Relaxed structures from a DFT study of Cr on Ga's site at the As core of the perfect 60° dislocation in GaAs (F-43m)

They can include metastable forms and reference structures, such as a clean host or a free molecule. Learned potentials proposed many of the starting structures, and made any amorphous part.

The defect in the dipole's cell (As288CrGa287, charge -1, net moment 4 μB), relaxed in r2SCAN:
576
Lattice="18.9511 -19.7375 -0.8986 22.6495 19.7375 0.508 0 0 16.0337" pbc="T T T"
As 24.814 -0.431 -0.232
As 23.017 -3.71 0.016
Ga 18.313 -2.902 0.011
Ga 25.32 -2.867 0.014
Ga 23.185 -6.173 0.144
As 16.076 -3.762 0.119
As 20.655 -16.867 0.206
Ga 23.036 -16.028 0.197
As 23.198 -13.56 0.232
Ga 25.562 -12.763 0.244
As 25.613 -10.27 0.228
Ga 20.936 -9.458 0.224
As 20.881 -6.997 0.171
As 27.963 -6.91 0.204
Ga 16.274 -6.195 0.24
As 30.343 -3.429 0.185
Ga 16.131 -16.048 0.265
As 16.284 -13.596 0.327
Ga 18.589 -12.751 0.265
As 18.633 -10.297 0.273
Ga 27.958 -9.429 0.265
Ga 30.306 -5.986 0.267
Ga 14.083 -9.505 0.388
As 14.029 -7.092 0.399
As 11.791 -10.295 0.515
Ga 11.827 -2.98 0.539
Ga 32.884 -2.737 0.489
Ga 9.528 -6.263 0.633
As 7.216 -7 0.725
As 40.445 -0.445 0.659
As 33.508 -0.316 0.73
Ga 35.921 0.441 0.689
As 9.576 -3.855 0.75
As 36.465 2.863 0.834
Ga 5.233 -2.843 0.856
As 12.152 -0.606 0.858
As 5.85 -0.442 1.032
Ga 8.345 0.321 0.979
Ga 1.221 0.432 1.042
Ga 32.137 3.969 1.002
Ga 34.447 7.039 0.96
As 8.828 2.765 1.126
As 29.9 3.11 1.138
As 32.132 6.357 1.057
Ga 11.34 3.458 1.181
As 11.308 6.014 1.238
Ga 27.567 7.091 1.236
Ga 29.839 10.32 1.163
As 25.316 6.196 1.346
Ga 13.641 6.916 1.304
As 13.659 9.443 1.263
As 27.545 9.516 1.254
Ga 16.002 10.266 1.337
Ga 22.975 10.275 1.344
As 16.072 12.757 1.346
Ga 25.356 13.593 1.333
As 16.176 2.803 1.405
Ga 25.436 3.748 1.404
As 18.38 6.126 1.391
Ga 20.689 6.964 1.392
As 20.667 9.43 1.368
As 23.047 12.733 1.374
Ga 18.433 13.551 1.39
As 25.553 16.043 1.409
As 23.2 2.861 1.492
Ga 18.495 3.652 1.463
As 18.636 16.016 1.453
Ga 21.014 16.856 1.461
Ga 16.628 0.367 1.587
As 21.342 -0.446 1.739
Ga 23.599 0.421 1.724
As 14.451 -0.73 1.784
As 28.27 -0.355 1.768
As 19.52 -3.728 2.033
Ga 21.79 -2.883 1.987
As 26.607 -3.651 2.061
Ga 28.952 -2.767 2.117
Ga 30.268 0.902 2.057
Ga 19.546 -16.032 2.216
Ga 22.048 -12.739 2.236
As 22.101 -10.273 2.23
Ga 24.43 -9.452 2.223
As 17.428 -7.028 2.244
As 24.395 -6.976 2.163
Ga 19.703 -6.181 2.17
Ga 26.72 -6.131 2.184
Ga 14.998 -3.069 2.221
As 17.209 -16.895 2.255
As 19.718 -13.574 2.261
Ga 15.189 -12.746 2.346
As 29.12 -10.309 2.287
Ga 17.492 -9.472 2.283
As 31.482 -6.883 2.3
As 15.21 -10.316 2.381
Ga 33.861 -6.123 2.446
Ga 10.634 -9.525 2.537
Ga 12.905 -6.377 2.454
As 12.819 -4 2.483
As 34.024 -3.637 2.499
As 10.616 -7.13 2.602
Ga 36.463 -2.867 2.563
As 36.98 -0.437 2.681
Ga 39.367 0.41 2.671
Ga 6.099 -6.192 2.751
As 6.201 -3.763 2.848
Ga 8.507 -3.058 2.802
Ga 32.571 0.73 2.777
Ga 35.464 3.784 2.859
As 35.542 6.205 2.943
As 2.329 -0.421 3.022
Ga 4.734 0.424 3.025
As 33.171 3.085 2.975
As 9.141 -0.707 3.087
As 5.22 2.862 3.094
Ga 7.662 3.621 3.125
Ga 30.993 7.114 3.083
As 30.963 9.513 3.144
Ga 28.754 3.903 3.159
As 7.765 6.116 3.154
As 28.714 6.31 3.222
Ga 10.143 6.897 3.22
Ga 12.491 10.319 3.247
As 12.648 2.683 3.269
As 14.869 6.104 3.333
As 24.119 9.455 3.341
Ga 26.402 10.311 3.273
As 26.448 12.747 3.323
As 26.59 2.915 3.413
Ga 14.96 3.606 3.4
As 21.872 6.152 3.401
Ga 17.193 6.952 3.384
Ga 24.153 7.004 3.353
As 17.18 9.435 3.35
Ga 19.509 10.256 3.371
As 19.584 12.724 3.39
Ga 21.916 13.56 3.386
As 22.126 16.017 3.45
Ga 24.469 16.887 3.424
As 19.736 2.844 3.497
Ga 22.013 3.694 3.477
Ga 13.166 0.222 3.577
As 17.851 -0.468 3.69
Ga 20.117 0.394 3.697
Ga 27.035 0.5 3.717
As 24.815 -0.431 3.77
As 23.018 -3.708 4.021
Ga 18.356 -2.891 4.025
Ga 25.32 -2.866 4.019
As 20.657 -16.868 4.21
Ga 23.037 -16.033 4.202
As 23.197 -13.563 4.238
As 25.613 -10.272 4.236
Ga 20.935 -9.459 4.232
As 20.883 -6.999 4.178
As 27.962 -6.912 4.211
Ga 23.186 -6.17 4.15
As 16.158 -3.828 4.212
As 30.341 -3.429 4.192
Ga 16.129 -16.05 4.272
As 16.283 -13.599 4.335
Ga 18.587 -12.753 4.273
Ga 25.561 -12.765 4.252
As 18.633 -10.298 4.281
Ga 27.958 -9.433 4.272
Ga 16.299 -6.254 4.28
Ga 30.305 -5.987 4.274
Ga 14.088 -9.53 4.417
As 14.046 -7.122 4.444
Ga 11.693 -3.081 4.447
As 11.787 -10.294 4.52
Ga 32.884 -2.738 4.496
As 11.164 -0.712 4.492
Ga 9.487 -6.373 4.638
As 7.173 -7.051 4.734
As 40.455 -0.446 4.658
As 33.505 -0.317 4.738
Ga 35.919 0.44 4.696
As 9.491 -3.993 4.761
As 36.463 2.862 4.842
Ga 5.2 -2.855 4.875
Ga 1.237 0.431 5.032
Ga 32.135 3.969 5.011
Ga 34.444 7.039 4.968
As 5.747 -0.44 5.062
Ga 8.174 0.34 5.055
As 8.834 2.755 5.137
As 29.899 3.109 5.146
As 32.129 6.356 5.065
Ga 11.373 3.445 5.248
As 11.318 6.002 5.244
Ga 27.558 7.074 5.244
Ga 29.818 10.28 5.172
Ga 13.653 6.916 5.317
As 13.661 9.443 5.271
As 27.525 9.494 5.263
Ga 16.005 10.268 5.346
Ga 25.348 13.589 5.343
As 16.244 2.82 5.45
Ga 25.433 3.742 5.411
As 18.399 6.145 5.403
As 25.308 6.187 5.354
Ga 20.704 6.977 5.402
As 20.673 9.44 5.376
Ga 22.978 10.278 5.353
As 23.042 12.735 5.382
As 16.073 12.758 5.354
Ga 18.435 13.553 5.397
As 25.529 16.039 5.42
As 23.197 2.859 5.499
Ga 18.541 3.676 5.484
As 18.638 16.017 5.458
Ga 21.018 16.857 5.463
As 14.475 -0.571 5.671
As 21.354 -0.447 5.744
Ga 16.686 0.373 5.686
Ga 23.607 0.421 5.728
As 28.266 -0.353 5.778
Ga 21.807 -2.883 6.003
As 19.541 -3.727 6.05
As 26.604 -3.647 6.068
Ga 28.951 -2.765 6.124
Ga 30.265 0.902 6.069
Ga 19.543 -16.033 6.221
Ga 22.045 -12.737 6.241
As 22.099 -10.271 6.237
Ga 24.427 -9.448 6.228
As 24.394 -6.972 6.17
Ga 19.716 -6.182 6.18
Ga 26.718 -6.126 6.189
Ga 14.956 -2.951 6.159
As 17.207 -16.896 6.262
As 19.716 -13.574 6.268
As 29.122 -10.313 6.292
Ga 17.502 -9.491 6.303
As 17.45 -7.052 6.277
As 31.483 -6.882 6.307
Ga 15.192 -12.76 6.361
As 15.22 -10.334 6.401
Ga 12.89 -6.295 6.445
As 12.775 -3.886 6.448
Ga 33.863 -6.122 6.454
As 34.026 -3.637 6.506
Ga 10.645 -9.527 6.552
As 10.623 -7.13 6.617
Ga 36.467 -2.867 6.57
As 36.982 -0.437 6.685
Ga 39.37 0.409 6.671
Ga 6.087 -6.205 6.761
Ga 8.483 -3.09 6.802
Ga 32.571 0.729 6.786
As 6.178 -3.774 6.861
Ga 35.463 3.783 6.867
As 2.291 -0.421 7.04
As 33.17 3.084 6.984
As 35.541 6.204 6.951
As 9.065 -0.721 7.102
Ga 4.673 0.435 7.061
As 5.215 2.864 7.104
Ga 7.666 3.621 7.139
Ga 30.995 7.114 7.094
Ga 28.754 3.902 7.169
As 7.764 6.116 7.161
As 28.715 6.309 7.231
Ga 10.146 6.889 7.229
As 30.968 9.514 7.154
As 12.666 2.697 7.309
As 14.875 6.117 7.348
Ga 12.491 10.322 7.254
Ga 26.398 10.306 7.283
As 26.438 12.741 7.333
As 26.588 2.915 7.423
Ga 14.986 3.625 7.415
As 21.879 6.159 7.412
Ga 17.201 6.961 7.394
Ga 24.157 7.006 7.363
As 17.182 9.441 7.36
As 24.117 9.455 7.351
Ga 19.512 10.26 7.381
As 19.582 12.726 7.399
Ga 21.913 13.559 7.396
Ga 24.453 16.885 7.439
Ga 13.165 0.229 7.517
As 19.759 2.853 7.517
Ga 22.029 3.702 7.491
As 22.115 16.016 7.46
As 17.93 -0.456 7.723
Ga 20.175 0.408 7.719
Ga 27.03 0.499 7.729
As 24.808 -0.43 7.785
As 23.023 -3.707 8.039
Ga 18.356 -2.888 8.03
Ga 25.324 -2.864 8.032
As 20.65 -16.867 8.216
Ga 23.027 -16.024 8.207
As 23.193 -13.557 8.242
As 25.612 -10.265 8.238
Ga 20.939 -9.459 8.244
As 20.887 -6.998 8.193
As 27.962 -6.903 8.213
Ga 23.189 -6.171 8.163
As 16.13 -3.777 8.159
As 30.343 -3.426 8.199
Ga 16.132 -16.055 8.284
Ga 18.591 -12.759 8.287
Ga 25.555 -12.756 8.256
As 18.639 -10.306 8.301
Ga 27.955 -9.42 8.27
Ga 16.289 -6.215 8.27
Ga 30.307 -5.983 8.28
As 16.287 -13.604 8.35
Ga 14.084 -9.508 8.412
As 14.036 -7.091 8.423
As 11.138 -0.66 8.436
As 11.792 -10.296 8.533
Ga 11.662 -3.032 8.456
Ga 32.886 -2.737 8.504
Ga 9.486 -6.368 8.648
As 7.172 -7.05 8.743
As 40.437 -0.446 8.67
As 33.51 -0.316 8.746
Ga 35.925 0.44 8.704
As 9.481 -3.985 8.77
Ga 5.185 -2.855 8.889
As 36.464 2.863 8.851
Ga 1.207 0.434 9.047
Ga 32.136 3.969 9.02
Ga 34.448 7.037 8.979
As 5.716 -0.438 9.074
Ga 8.148 0.332 9.088
As 32.132 6.357 9.075
As 8.825 2.749 9.15
As 29.899 3.111 9.156
Ga 29.819 10.281 9.181
Ga 11.369 3.444 9.282
As 11.314 6.007 9.255
Ga 13.648 6.926 9.327
Ga 27.56 7.074 9.254
As 13.66 9.451 9.279
As 27.526 9.494 9.272
Ga 25.435 3.742 9.424
As 18.401 6.151 9.414
As 25.31 6.187 9.365
Ga 20.705 6.979 9.412
As 20.672 9.441 9.386
Ga 16.006 10.271 9.356
Ga 22.977 10.278 9.363
As 23.038 12.734 9.393
As 16.073 12.761 9.363
Ga 18.435 13.553 9.408
Ga 25.343 13.587 9.354
As 25.518 16.037 9.431
As 16.245 2.829 9.464
As 23.2 2.86 9.515
Ga 18.542 3.683 9.495
As 18.636 16.017 9.469
Ga 21.015 16.855 9.477
As 14.488 -0.552 9.583
Ga 16.703 0.379 9.671
As 21.35 -0.441 9.781
As 28.269 -0.354 9.786
Ga 23.606 0.421 9.753
Ga 21.799 -2.881 10.013
As 19.528 -3.721 10.062
As 26.608 -3.65 10.08
Ga 14.96 -2.935 10.136
Ga 28.953 -2.766 10.134
Ga 30.268 0.902 10.073
Ga 19.547 -16.036 10.235
As 22.104 -10.273 10.248
Ga 24.432 -9.451 10.238
As 24.398 -6.974 10.181
Ga 19.708 -6.176 10.19
Ga 26.723 -6.13 10.199
As 17.21 -16.899 10.274
As 19.722 -13.579 10.282
Ga 22.05 -12.74 10.254
As 29.115 -10.285 10.289
Ga 17.495 -9.471 10.307
As 17.434 -7.025 10.276
As 31.483 -6.876 10.316
Ga 15.19 -12.745 10.366
As 15.212 -10.313 10.403
Ga 12.896 -6.293 10.437
As 12.785 -3.886 10.42
Ga 33.863 -6.12 10.464
As 34.026 -3.635 10.516
Ga 10.647 -9.521 10.561
As 10.627 -7.123 10.623
Ga 36.466 -2.867 10.581
As 36.982 -0.437 10.698
Ga 39.37 0.407 10.691
Ga 6.089 -6.201 10.771
Ga 8.477 -3.079 10.812
Ga 32.573 0.73 10.793
As 6.175 -3.77 10.87
Ga 35.465 3.785 10.877
As 2.271 -0.418 11.049
As 33.171 3.086 10.993
As 35.543 6.207 10.962
Ga 4.639 0.447 11.061
As 5.199 2.871 11.105
Ga 7.644 3.634 11.14
Ga 30.997 7.117 11.103
As 9.003 -0.699 11.15
Ga 28.756 3.905 11.179
As 7.757 6.129 11.159
As 28.718 6.312 11.241
Ga 10.128 6.932 11.218
As 30.971 9.518 11.163
As 12.65 2.712 11.338
Ga 12.491 10.33 11.262
Ga 26.398 10.307 11.292
As 26.439 12.742 11.342
As 26.592 2.916 11.434
Ga 14.962 3.642 11.416
As 14.87 6.131 11.355
As 21.874 6.156 11.423
Ga 17.197 6.964 11.403
Ga 24.154 7.004 11.374
As 17.182 9.444 11.371
As 24.116 9.454 11.36
Ga 19.511 10.261 11.391
As 19.583 12.727 11.41
Ga 21.914 13.56 11.409
Ga 13.323 0.268 11.515
As 19.745 2.854 11.532
Ga 22.02 3.698 11.503
As 22.116 16.017 11.474
Ga 24.455 16.885 11.455
Ga 20.118 0.406 11.743
Ga 27.039 0.5 11.739
As 17.852 -0.449 11.761
As 24.819 -0.431 11.796
As 23.02 -3.709 12.046
Ga 18.331 -2.879 12.038
Ga 25.323 -2.867 12.041
As 20.654 -16.868 12.232
Ga 23.033 -16.03 12.224
As 20.885 -6.998 12.198
As 27.964 -6.908 12.228
Ga 23.188 -6.172 12.17
As 16.102 -3.752 12.168
As 30.343 -3.427 12.21
As 11.242 -0.717 12.195
Ga 16.132 -16.05 12.29
As 23.199 -13.561 12.257
Ga 18.59 -12.753 12.292
Ga 25.562 -12.761 12.267
As 18.636 -10.298 12.301
As 25.614 -10.269 12.252
Ga 20.938 -9.459 12.251
Ga 27.958 -9.427 12.287
Ga 16.275 -6.193 12.277
Ga 30.307 -5.984 12.291
As 16.286 -13.598 12.352
Ga 14.081 -9.491 12.421
As 14.026 -7.072 12.434
Ga 11.68 -3.09 12.448
As 11.79 -10.286 12.545
Ga 32.886 -2.737 12.514
As 7.179 -7.044 12.749
Ga 9.492 -6.363 12.658
As 40.446 -0.447 12.688
Ga 35.922 0.44 12.714
As 9.485 -3.979 12.771
As 33.508 -0.316 12.754
Ga 5.202 -2.851 12.908
As 36.465 2.862 12.859
Ga 32.138 3.972 13.03
Ga 34.448 7.046 12.989
As 5.685 -0.425 13.061
Ga 1.222 0.433 13.074
As 8.796 2.76 13.132
As 32.133 6.361 13.085
Ga 8.08 0.333 13.158
As 29.901 3.113 13.166
As 11.29 6.071 13.23
Ga 29.821 10.287 13.189
Ga 11.319 3.541 13.291
Ga 13.637 6.932 13.336
Ga 27.56 7.078 13.263
As 13.659 9.456 13.288
As 27.529 9.498 13.28
Ga 25.434 3.743 13.432
As 18.388 6.142 13.424
As 25.311 6.189 13.373
Ga 20.696 6.974 13.422
As 20.67 9.437 13.396
Ga 16.003 10.271 13.367
Ga 22.976 10.277 13.373
As 23.043 12.734 13.403
As 16.073 12.761 13.373
Ga 18.434 13.553 13.418
Ga 25.35 13.59 13.366
As 25.532 16.04 13.446
As 16.203 2.833 13.465
As 23.199 2.859 13.522
Ga 18.512 3.673 13.506
As 18.636 16.017 13.48
Ga 21.015 16.856 13.49
Ga 16.525 0.374 13.685
As 14.257 -0.477 13.778
As 21.352 -0.447 13.773
As 28.271 -0.353 13.797
Ga 23.606 0.42 13.753
Ga 21.79 -2.886 14.018
As 19.518 -3.724 14.064
As 26.608 -3.65 14.088
Ga 14.907 -2.854 14.117
Ga 28.953 -2.765 14.143
Ga 30.268 0.906 14.087
Ga 19.546 -16.032 14.245
Ga 24.431 -9.452 14.248
As 24.396 -6.975 14.189
Ga 19.705 -6.177 14.193
Ga 26.721 -6.13 14.21
As 17.209 -16.894 14.282
As 19.72 -13.574 14.288
Ga 22.049 -12.739 14.262
As 22.103 -10.272 14.256
As 29.119 -10.3 14.312
Ga 17.494 -9.469 14.309
As 17.43 -7.025 14.273
As 31.483 -6.879 14.327
Ga 15.191 -12.746 14.37
As 15.213 -10.316 14.403
Ga 12.886 -6.268 14.455
Ga 33.862 -6.121 14.472
As 12.766 -3.861 14.466
As 34.025 -3.636 14.525
Ga 10.645 -9.509 14.575
As 10.625 -7.109 14.641
Ga 36.464 -2.866 14.59
Cr 11.823 0.049 14.57
As 36.98 -0.436 14.707
Ga 39.367 0.41 14.699
Ga 6.123 -6.159 14.778
Ga 8.585 -2.942 14.806
Ga 32.573 0.73 14.802
As 6.271 -3.723 14.871
Ga 35.466 3.785 14.884
As 9.326 -0.603 15.004
As 33.173 3.085 15
As 35.544 6.206 14.968
As 2.302 -0.421 15.072
Ga 4.693 0.431 15.104
As 5.213 2.865 15.124
Ga 7.66 3.628 15.141
Ga 30.997 7.122 15.113
As 12.473 2.574 15.234
Ga 28.756 3.907 15.187
As 7.764 6.122 15.179
As 28.718 6.315 15.249
Ga 10.141 6.909 15.245
As 30.972 9.524 15.172
Ga 12.491 10.325 15.274
Ga 26.41 10.323 15.301
As 26.468 12.763 15.35
As 26.592 2.917 15.441
Ga 14.808 3.535 15.385
As 14.829 6.064 15.357
As 21.876 6.156 15.429
Ga 17.159 6.927 15.41
Ga 24.157 7.01 15.381
As 17.168 9.419 15.377
As 24.126 9.461 15.368
Ga 19.499 10.247 15.399
As 19.579 12.717 15.418
Ga 21.911 13.556 15.416
As 19.741 2.847 15.53
Ga 22.016 3.697 15.508
As 22.118 16.014 15.482
Ga 24.458 16.885 15.465
As 17.863 -0.475 15.694
Ga 20.121 0.398 15.723
Ga 27.034 0.5 15.746
